Calculated properties

Task: estimate the rev-vdW-DF2 result for ScMnPb in P63/mmc.
Answer: density of states within about 0.2 eV of the Fermi level 0.971 states/eV per atom, spin polarisation near the Fermi level -55.67 % and largest spin moment on one atom 3.226 μB

Q: What does DFT (LDA) give for Ta2NbCN2 in Pm (shear strain of +4.5% between the [100] and [010] directions)?
A: The density of states within about 0.2 eV of the Fermi level is 0.231 states/eV per atom.

Q: What does DFT-PBEsol give for Ca2RhPt3 in R-3m (+4.5% shear strain between [1-100] and [0001])?
A: The density of states within about 0.2 eV of the Fermi level is 0.416 states/eV per atom, the energy relative to the unstrained cell is 7.794 meV/atom and the shear stress is 3.085 GPa.

Task: estimate the LDA (VWN) result for WVCSi in Pmm2.
Answer: density of states within about 0.2 eV of the Fermi level 0.602 states/eV per atom and mean Fermi velocity 2.673 10⁵ m/s

Q: What does optB88-vdW give for CaRu2GeAs in I4mm?
A: The density of states within about 0.2 eV of the Fermi level is 0.573 states/eV per atom, the shear modulus (Hill average) is 51.43 GPa, the Young's modulus (Hill average) is 132.5 GPa, the elastic constant C11 is 188.4 GPa, the elastic constant C12 is 80.51 GPa and the elastic constant C13 is 68.01 GPa.

Task: estimate the rVV10 result for TiW in Imma.
Answer: density of states within about 0.2 eV of the Fermi level 1.223 states/eV per atom and mean Fermi velocity 3.336 10⁵ m/s

Task: estimate the DFT-PBEsol result for TiAg2 in Cmmm.
Answer: density of states within about 0.2 eV of the Fermi level 0.905 states/eV per atom, spin polarisation near the Fermi level 23.04 %, shear modulus (Hill average) 36.66 GPa, Young's modulus (Hill average) 99.52 GPa, Drude plasma energy (mean over directions) 4.043 eV and resistivity times mean free path, ρλ (mean over directions) 11.90 10⁻¹⁶ Ω m²

Q: What does DFT-HSE06 give for Ni2AlSi2 in P-3m1?
A: The density of states within about 0.2 eV of the Fermi level is 0.199 states/eV per atom, the shear modulus (Hill average) is 65.54 GPa, the Young's modulus (Hill average) is 174.1 GPa, the elastic constant C11 is 271.8 GPa, the elastic constant C12 is 128.3 GPa and the elastic constant C13 is 97.61 GPa.

Q: What does DFT-r2SCAN give for α-Ti in P63/mmc (-0.5% uniaxial strain along [11-20])?
A: The density of states within about 0.2 eV of the Fermi level is 0.932 states/eV per atom, the mean Fermi velocity is 3.108 10⁵ m/s, the energy relative to the unstrained cell is 0.212 meV/atom and the uniaxial stress, positive in tension is -0.719 GPa.

Task: estimate the SOGGA11 result for Ta2RhPd in P4/mmm.
Answer: density of states within about 0.2 eV of the Fermi level 0.815 states/eV per atom, mean Fermi velocity 4.654 10⁵ m/s, Drude plasma energy (mean over directions) 6.086 eV, Drude plasma energy (in the basal plane) 6.209 eV, Drude plasma energy (along c) 5.833 eV and resistivity times mean free path, ρλ (mean over directions) 7.322 10⁻¹⁶ Ω m²

Task: estimate the DFT-r2SCAN result for Mg3Sc3Au2 in P-62m.
Answer: density of states within about 0.2 eV of the Fermi level 0.751 states/eV per atom

Task: estimate the HSEsol result for Nb2ReZn in P4/mmm.
Answer: density of states within about 0.2 eV of the Fermi level 0.536 states/eV per atom, mean Fermi velocity 4.336 10⁵ m/s, shear modulus (Hill average) 76.89 GPa, Young's modulus (Hill average) 205.7 GPa, elastic constant C11 338.3 GPa and elastic constant C12 162.4 GPa

Task: estimate the DFT-HSE06 result for FePb2 in I4/mcm.
Answer: density of states within about 0.2 eV of the Fermi level 0.474 states/eV per atom, spin polarisation near the Fermi level -17.44 % and largest spin moment on one atom 3.215 μB

Q: What does DFT-PBEsol give for Hf2OSe in P6_3/mmc?
A: The density of states within about 0.2 eV of the Fermi level is 0.335 states/eV per atom, the shear modulus (Hill average) is 74.64 GPa, the Young's modulus (Hill average) is 194.9 GPa, the elastic constant C11 is 257.5 GPa, the elastic constant C12 is 86.79 GPa and the elastic constant C13 is 146.4 GPa.

Q: What does TM give for TaTi2SiC4 in P3m1?
A: The density of states within about 0.2 eV of the Fermi level is 0.332 states/eV per atom.

Q: What does DFT (LDA) give for Ta2WGeSi5 in C2?
A: The density of states within about 0.2 eV of the Fermi level is 0.245 states/eV per atom.

Q: What does MN15-L give for HfRu2Sb in P4/mmm?
A: The density of states within about 0.2 eV of the Fermi level is 0.362 states/eV per atom and the mean Fermi velocity is 4.616 10⁵ m/s.

Task: estimate the PBEsol+SOC result for WV3N4 in Cmm2.
Answer: density of states within about 0.2 eV of the Fermi level 0.329 states/eV per atom

Q: What does SCAN give for Sc4SbS4 in I4/m (fixed Sc4AsS4 cell)?
A: The density of states within about 0.2 eV of the Fermi level is 0.257 states/eV per atom.

Q: What does TASK give for Sb3Al2N5 in I-4m2 (fixed In3Al2N5 cell)?
A: The density of states within about 0.2 eV of the Fermi level is 0.328 states/eV per atom.

Task: estimate the rSCAN result for GaP3 in R-3m.
Answer: density of states within about 0.2 eV of the Fermi level 0.117 states/eV per atom

Task: estimate the DFT-r2SCAN result for Cu3AsS4 in P-43m (+2.4% (001) biaxial strain, out-of-plane dimension fixed).
Answer: density of states within about 0.2 eV of the Fermi level 0.341 states/eV per atom, energy relative to the unstrained cell 10.90 meV/atom and mean in-plane stress, positive in tension 3.684 GPa

Task: estimate the HSE03 result for BaNiZn in P6_3/mmc.
Answer: density of states within about 0.2 eV of the Fermi level 0.536 states/eV per atom

Q: What does mBEEF give for Cr2Co in Fd-3m (biaxially strained by -1.5% in the (111) plane) (remark: doubtful: the average over energy may be far from the value at the Fermi level itself, and can even change the other way)?
A: The density of states within about 0.2 eV of the Fermi level is 0.853 states/eV per atom.

Task: estimate the DFT-PBEsol result for Sc3Pt2Al in Immm (-1% biaxial strain in the (001) plane).
Answer: density of states within about 0.2 eV of the Fermi level 0.643 states/eV per atom, energy relative to the unstrained cell 1.852 meV/atom and mean in-plane stress, positive in tension -1.729 GPa

Task: estimate the rev-vdW-DF2 result for SrPd2SiSb in I4mm.
Answer: density of states within about 0.2 eV of the Fermi level 0.511 states/eV per atom

Task: estimate the DFT-r2SCAN result for Ti2V in P-3m1.
Answer: density of states within about 0.2 eV of the Fermi level 1.811 states/eV per atom, mean Fermi velocity 2.231 10⁵ m/s, Drude plasma energy (mean over directions) 4.633 eV, Drude plasma energy (in the basal plane) 4.172 eV, Drude plasma energy (along c) 5.438 eV and resistivity times mean free path, ρλ (mean over directions) 6.459 10⁻¹⁶ Ω m²

Q: What does DFT-r2SCAN give for TaRhNiCu in I-4m2?
A: The density of states within about 0.2 eV of the Fermi level is 0.437 states/eV per atom, the mean Fermi velocity is 4.868 10⁵ m/s, the Drude plasma energy (mean over directions) is 4.797 eV, the Drude plasma energy (in the basal plane) is 4.122 eV, the Drude plasma energy (along c) is 5.920 eV and the resistivity times mean free path, ρλ (mean over directions) is 11.42 10⁻¹⁶ Ω m².

Q: What does DFT-PBEsol give for PbSn in R-3m?
A: The density of states within about 0.2 eV of the Fermi level is 0.181 states/eV per atom.

Q: What does r2SCAN+SOC give for Au3CuAg2 in C2/m (-1.5% uniaxial deformation along [010])?
A: The density of states within about 0.2 eV of the Fermi level is 0.248 states/eV per atom.

Task: estimate the mBEEF result for Ta2WRu2 in I4mm (fixed Ta2WMo2 cell).
Answer: density of states within about 0.2 eV of the Fermi level 1.294 states/eV per atom

Q: What does DFT-HSE06 give for La2RuAgC in P4/mmm?
A: The density of states within about 0.2 eV of the Fermi level is 0.406 states/eV per atom.